Calculated properties

anatase TiO₂ in I4₁/amd, Ni atom occupying a Ti lattice site (Ni_Ti), +1 charge state, S = 1/2, symmetry close to Cs
functional: r²SCAN on HSE06 geometries
remark: a lower, rearranged state exists
net unpaired spin on all nickel atoms combined: 0.02 electrons
net unpaired spin on all oxygen atoms combined: 1.02 electrons
net unpaired spin on all titanium atoms combined: -0.03 electrons